Ba2Mn2Fe7GaO16 (P2); r2SCAN+U; calculated energy band gap: 2.32 eV